CHfNZr (R3m), neutral hafnium monovacancy, supercell size: 28 atoms
functional: PW91
density of states within about 0.4 eV of the Fermi level: 0.170 states/eV per atom